Simulation summary

Calculations on T′-La438 with Boltzmann equation in r2SCAN+U yield a relative contribution of phonon coherences to the lattice thermal conductivity at 300 K (BTE, r2SCAN+U) of 9.00 % and a mean phonon Γ/ω at 300 K (r2SCAN+U BTE) of 3.22 %.

Calculations on CdBi2 (Pnnm, orthorhombic) with r²SCAN yield a mean atomic volume of 31 Å^3/atom.